Calculated properties

transition state of the gas-phase abstraction Cu(dmap)2 + OH → Cu(CH3N(CH3)CHCH(CH3)O)(dmap) + H2O, singlet path; dmap: 1-dimethylamino-2-propoxide
functional: ωB97X-D3(BJ)
remark: spin-contaminated
imaginary frequency magnitude: 1083 cm-1
Hirshfeld charge of the first reactant fragment: 0.15 e
first-reactant net spin population, absolute value: 0.61

wurtzite aluminum nitride, Al interstitial (Alᵢ), total magnetization (μB): 0 for q = +3, 1 for q = +2, metastable minimum for q = +2
functional: DFT (r2SCAN)
remark: one charge is never the lowest (negative U); one vibration describes it poorly; from an extrapolated curve; such values missed their lab check
HR factor, q = +2, starting at the q = +3 geometry: 42

amorphous Ga-Zn oxide (Ga:Zn = 1:1), O atom (bonded to 1 Ga and 2 Zn; 3.06 Å from the defect) at interstitial H (charge -1; as H on metal; nearest metals Zn at 1.7 Å, Zn at 1.7 Å, Zn at 3.2 Å, Ga at 3.3 Å and Ga at 3.3 Å)
functional: DFT (r2SCAN)
remark: such values missed their lab check; a learned potential made the glass; usually not the lowest form at this charge
¹⁷O quadrupolar coupling constant C_Q: 4.95 MHz
η_Q: 0.41

ZB gallium arsenide, C–S defect pair (C_As–S_As), charge 0, Cs symmetry, atom: the defect's C, with 4 Ga as neighbours
functional: DFT (r2SCAN)
highest single-atom vibrational wavenumber with all other atoms frozen: 566 cm-1
Einstein wavenumber along the intermediate principal axis (all other atoms fixed): 550 cm-1
Einstein wavenumber along the softest principal axis (all other atoms fixed): 523 cm-1

otherwise H-terminated 4H-SiC(0001), reaction N2(g) → N2* (addition to dangling bonds; one N atom bonds to each site) at two neighbouring top atoms (bare Si and bare Si), lateral cell area of 0.98 nm²
functional: RPBE//r²SCAN+rVV10
remark: r2SCAN+rVV10 missed its lab check on barriers; a spin crossing wasn't calculated; its electronic state is in doubt
energy barrier from a local minimum to a saddle point, largest along the path: 0.22 eV

the reaction C2H6* → 2 CH3* on Pt(111)
functional: optB88-vdW//rev-vdW-DF2
remark: the same calculation in rev-vdW-DF2 missed its lab check
barrier height from the adsorbed reactant to the transition state: 2.36 eV
apparent activation energy relative to the gas-phase reactant: 2.01 eV

substitutional Au on the Ti site in amorphous Ti₃₈B₂₅N₃₇, averaged over sites
functional: RPBE on r²SCAN geometries
remark: not checked against measurements; a learned potential made the glass
ΔE_sub, reference: bulk Au, bulk Ti: 3.78 eV

H elimination from adsorbed Rh(hfac)(CO)₂, Rh(hfac)(CO)₂* → Rh(CF₃C(O)CC(CF₃)O)(CO)₂* + H*, on Rh(111) at an Si precoverage of 10.2 nm⁻², 1.57 nm² cell, hfac: hexafluoroacetylacetonate
functional: optB88-vdW//rev-vdW-DF2
remark: the same calculation in rev-vdW-DF2 missed its lab check on clean surfaces' barriers; the barrier may be too high, as the path starts above the reactants' lowest state; the surface itself rearranges
apparent activation energy relative to the gas-phase reactant: -2.30 eV

zircon-type ZrSiO₄, Ca incorporated on the Si sublattice (Ca_Si), atoms exchanged with reservoirs of the pure elements
functional: rev-vdW-DF2 with HSE06 band edges
remark: not converged with the cell's size; not checked against measurements
E_form (E_F at midgap): 4.94 eV
defect charge state q (E_F at midgap): -2 e

O vacancy near the a-Al₂O₃/c-In₂O₃(001) (bixbyite) interface, 0.1 Å into the bixbyite In2O3 from interface 2, at a site bonded to 1 Al + 2 In
functional: TASK
remark: one site in one model; the same calculation in HSE06 missed its lab check
effective correlation energy U_eff at charge state +1: -0.30 eV

O interstitial near the amorphous Al₂O₃/amorphous SiO₂ interface, amorphous Al₂O₃ layer, 5.5 Å away from interface 2, bonded to 1 oxygen when the charge is +2 and to 2 aluminum when it is -2
functional: HISS
remark: one site in one model; a metastable level in HSE06; includes a wider rearrangement of the stack; the defect moves or rebonds away from this site; not converged with the cell's size; its depth differs with its charge; the same calculation in HSE06 missed its lab check
ε(0/-1) − E_VBM, a-Al₂O₃: 3.46 eV

Cu₂O(111), clean surface, band of the Cu-O stretch of O bonded to three Cu and Hf (mixed with the symmetric Hf-O stretch of O bonded to three Cu and Hf; the higher in wavenumber of 2 such; one mode per cell) at the reacting site after the step HfCl4 → HfCl3* + Cl*, A_cell = 1.2 nm²
functional: r²SCAN+rVV10
remark: such values missed their lab check in r2SCAN+rVV10; another termination may be more stable; the product may have lower forms
wave number (harmonic): 732 cm-1

the reaction Ta(Cp)* → Ta* + (Cp)* on Si-terminated TaSi2(10-12) precovered with 15.7 Si per nm², 1.53 nm² cell
functional: harmonic transition-state theory on rev-vdW-DF2
remark: this method missed its lab check on clean surfaces' barriers; the surface itself rearranges; the layer has a lower arrangement that the search missed; the layer is metastable; DFT didn't follow the whole path
log10 k_fwd (s⁻¹) at 200 °C: -23.3
log10 k_fwd (s⁻¹) at 300 °C: -16.9
log10 k_fwd (s⁻¹) at 400 °C: -12.4

(01-12) facet of InF₃, ligand transfer F* + SiCl4 → Cl* + SiFCl3, which hands Cl to a top In atom (originally bonded to 6 F; already with 2 Cl in place of as many F), A = 1.17 nm² per surface cell
functional: rev-vdW-DF2//r²SCAN+rVV10
remark: r2SCAN+rVV10 missed its lab check on barriers; a higher saddle may lie on the way; other bonds change too; the saddle covers only a later part of the step; the saddle covers only part of the step
reverse activation energy from the adsorbed products: 1.82 eV

F on O's site in amorphous In-Ga oxide (In:Ga = 2:1), at an O site originally bonded to Ga at 1.81 Å, In at 2.14 Å, In at 2.28 Å
functional: hybrid DFT (HSE06)
remark: a learned potential made the glass; not checked against measurements; one site in one model
Fermi level, counted upwards from the conduction band minimum, at which the ion takes two electrons and parts into a neutral O vacancy and a distant ion (charge +1): 0.97 eV

orthorhombic (Pca2_1) HfO₂(111) ferroelectric capacitor with Re(0001) electrodes at zero bias, 6 cation planes thick, hcp Re strained to fit the film, abrupt single-domain model, polarization counted from cubic fluorite, planes counted from the interface that the polarization points away from
functional: r²SCAN+rVV10
remark: not checked against measurements
out-of-plane polar cation–anion displacement δ_z in cation plane 1: 0.15 angstrom
out-of-plane polar cation–anion displacement δ_z in cation plane 2: 0.18 angstrom
out-of-plane polar cation–anion displacement δ_z in cation plane 3: 0.18 angstrom
out-of-plane polar cation–anion displacement δ_z in cation plane 4: 0.18 angstrom
out-of-plane polar cation–anion displacement δ_z in cation plane 5: 0.17 angstrom
out-of-plane polar cation–anion displacement δ_z in cation plane 6: 0.24 angstrom

hydroxylated monoclinic HfO₂ (001) facet with 7.6 μ-OH groups per nm², Cl atom (in Cl5Si2; bonded to Si; Cl-Si 2.04 Å; one of 2 alike) of the adsorbed product of the step O-H* + Si2Cl6 → O-Si(SiCl3)Cl2* + HCl (SiCl3 = trichlorosilyl), adsorbate coverage of 0.95 per nm²
functional: PBEsol ΔSCF on r²SCAN+rVV10 geometries
remark: not checked against measurements; the product may have lower forms
chemical shift ΔE_b of the chlorine 2p3/2 binding energy relative to chlorine bonded to silicon in Si₂Cl₆ vapour: -1.88 eV

dimolybdenum carbide [Pbcn, orthorhombic], Ta incorporated on the Mo sublattice (Ta_Mo), rich limits from the elemental reference phases or the onset of spontaneous vacancy formation, neglecting secondary compound phases
functional: DFT (r2SCAN)
remark: not checked against measurements
solution energy of Ta under Mo-rich conditions, relative to bulk Ta: -0.89 eV
solution energy of Ta under C-rich conditions, relative to bulk Ta: -1.14 eV

Si-N bond scission by aqueous HCl in Si(NHSiH₃)₂F-NHSiH₃ (a model cluster for Si3N4), associative reaction path, 1 M etchant as a preformed complex, 3 added explicit waters
functional: r²SCAN-D4/SMD//B3LYP-D4
remark: this method missed its lab check; the change with temperature is unreliable; ωB97M-V's Si-N barriers are far below those from measured etch rates
common logarithm of the transition-state theory (TST) rate per bond per second with 1 molar pre-associated etchant at 80 °C: 3.0

amorphous In₂O₃, O atom (bonded to 4 In; 3.97 Å from the defect) at interstitial H (charge -1; as a hydroxyl; nearest metals In at 2.4 Å, In at 2.6 Å, In at 2.6 Å, In at 2.9 Å and In at 2.9 Å)
functional: DFT (r2SCAN)
remark: not checked against measurements; a learned potential made the glass; it may ionize in a larger cell; metals trap two of the electrons, and in HSE06 such forms are almost never as stable as charge +1; includes a lasting rearrangement of the glass; without the cell's charged background, about 0.2 eV higher per unit of positive charge; with the core hole its sign may differ
initial-state O 1s core-level binding energy shift relative to the O average in the defect-free film: 0.34 eV
initial-state chemical shift of the O 1s XPS binding energy from the same atom's defect-free value: -0.01 eV

gaseous LaH(iPr)2, name: hydridodiisopropyllanthanum
functional: ωB97X-D3(BJ)
ZPVE: 5.081 eV

Cl atom transfer from adsorbed Si₂Cl₆ to the Si-terminated Mo₅Si₃(110) surface, leaving SiCl₂SiCl₃*
functional: RPBE//rev-vdW-DF2
apparent activation energy relative to the gas-phase reactant: 1.04 eV

freestanding (111)-oriented cubic Fm-3m ZrO₂ thin film with a thickness of 5 cation layers, 45 Å² surface cell, 2 H₂O added to each of the top and bottom faces
functional: r²SCAN+rVV10
remark: not checked against measurements; the film left that phase as it relaxed, and what it became depends on the search
mean bond distance from surface OH to its 3 neighbouring cations: 2.34 angstrom
mean net Bader charge of OH bridging 3 cations at the surface: -0.70 e

rock-salt magnesium oxide, Tc incorporated on the Mg sublattice (Tc_Mg), charge 0, spin 1/2, about D4h symmetry
functional: r²SCAN on HSE06 geometries
net unpaired spin on all magnesium atoms combined: 0.01 electrons
net unpaired spin on all oxygen atoms combined: 0.17 electrons
net unpaired spin on all technetium atoms combined: 0.82 electrons

amorphous InGaZnO4 with 6.9 OH per nm², surface O atom (bonded to W of the adsorbate; accepting an H bond from O; 1.2 Å below the adsorbate-free surface's top heavy atom) beside the adsorbed product of the step O-H* + O-W(NtBu)2(NMe2)* → (O)2W(NtBu)2* + HNMe2 (earlier: W(NtBu)2(NMe2)2 binds at O-H and loses NMe2 as HNMe2), coverage 0.86 per nm²
functional: r²SCAN ΔSCF on r²SCAN+rVV10 geometries
remark: its lab check passed, but had no case like this; one small patch, and a learned potential made the glass; the surface is metastable, as it has a lower form; the product may have lower forms
O 1s BE (vs. E_vac of the adsorbate-free surface, one-point calibration to experiment): 534.74 eV
O 1s binding energy shift relative to the substrate peak: 0.20 eV
initial-state component of the O 1s binding energy shift with respect to the substrate line: 0.21 eV
O 1s final-state shift vs. the substrate line: -0.01 eV

amorphous multicomponent oxide with In, Ga and Zn cations in a mole ratio of 10:1:1, O atom (bonded to 3 In; 2.67 Å from the defect) at an O vacancy with one H 2.1 Å away (charge -1; as H on metal; the missing O was bonded to 3 In and 1 Zn; the metals nearest to the vacant site are In at 1.6 Å, In at 1.8 Å, Zn at 2.4 Å, In at 2.8 Å and In at 3.5 Å)
functional: DFT (r2SCAN)
remark: such values missed their lab check; a learned potential made the glass; it may ionize in a larger cell; metals trap two of the electrons, and in HSE06 such forms are almost never as stable as charge +1
¹⁷O quadrupolar coupling constant C_Q: 4.81 MHz
η_Q: 0.62

amorphous gallium-zinc oxide (5:1 Ga:Zn), O atom (bonded to 3 Ga; 3.74 Å from the defect) at interstitial H (charge -1; as H on metal; nearest metals Ga at 1.7 Å, Zn at 1.7 Å, Ga at 3.0 Å, Ga at 3.1 Å and Ga at 3.2 Å)
functional: HSE06 on r²SCAN geometries
remark: such values missed their lab check; a learned potential made the glass; usually not the lowest form at this charge; includes a lasting rearrangement of the glass
¹⁷O quadrupolar coupling constant C_Q: 5.37 MHz

the reactant complex of the gas-phase protolysis Al(CH3O)2Cl + CH3OH → Al(CH3O)3 + HCl, singlet
functional: ωB97X-D3(BJ)
r_Al–Cl (bond cleaved in the reaction): 2.14 angstrom
MBO of the Al–Cl bond that breaks in the reaction: 1.07
r_H–O (bond cleaved in the reaction): 0.97 angstrom
MBO of the H–O bond that breaks in the reaction: 0.93
distance between the Al and O atoms that become bonded in the reaction: 1.91 angstrom
Mayer bond order for the aluminum–oxygen bond established in the course of the reaction: 0.56

orthorhombic-phase (100) Hf₀.₅Zr₀.₅O₂ on top of a-SiO₂, O atom (bonded to 1 Si at 1.64 Å, 1 Hf at 2.16 Å and 1 Zr at 2.21 Å; 3.0 Å from the defect's centre; 0.1 Å into the orthorhombic Hf0.5Zr0.5O2 from the interface) at an O vacancy with added H (charge +1; 0.8 Å into the orthorhombic Hf0.5Zr0.5O2 from the interface) in a stack
functional: PBEsol ΔSCF on HSE06 geometries
remark: atoms' shifts narrowly missed their lab check; one small model of the interface; the alloy is an ordered stand-in
O 1s core-level binding-energy shift relative to the mean line inside the defect-free orthorhombic Hf₀.₅Zr₀.₅O₂: 0.78 eV
initial-state ΔE_B of O 1s relative to the mean line in orthorhombic Hf₀.₅Zr₀.₅O₂ without the defect: 0.16 eV
final-state (screening) component of the O 1s binding-energy shift with respect to the mean peak position inside the orthorhombic Hf₀.₅Zr₀.₅O₂ without the defect: 0.62 eV

anatase TiO₂(001) with a terminal hydroxyl coverage of 4.7 OH/nm², reaction (O)2Ti(NMe2)2* + H2O → (O)2Ti(NMe2)(OH)* + HNMe2 (co-reactant's ligand exchange; following O-H* + Ti(NMe2)4 → O-Ti(NMe2)3* + HNMe2 and then O-H* + O-Ti(NMe2)3* → (O)2Ti(NMe2)2* + HNMe2; the grafted Ti is bonded to two O of the surface), lateral cell area of 1.28 nm²
functional: rev-vdW-DF2//r²SCAN+rVV10
remark: r2SCAN+rVV10 missed its lab check on barriers; other bonds change too; the starting fragment isn't quite the equation's
energy barrier from a local minimum to a saddle point, largest along the path: 0.78 eV

model 2 of an O vacancy with added 2 H near the a-HfO₂/a-SiO₂ interface, d_int = 0.3 Å (in a-HfO₂, from interface #1)
functional: DFT (r2SCAN)
remark: one site in one model; not checked against measurements
interstitial-H binding energy (positive if bound) relative to 2 separate H_i 3.9 Å into amorphous SiO₂, Fermi energy at the a-HfO₂ CBM: -0.61 eV

gaseous GaCl3(NMe3), name: trichloro(trimethylamine)gallium
functional: binary-encounter-Bethe (BEB) theory on G0W0 levels//ωB97X-D3(BJ)
remark: not checked against measurements
E(σ_max) for electron-impact ionization: 74 eV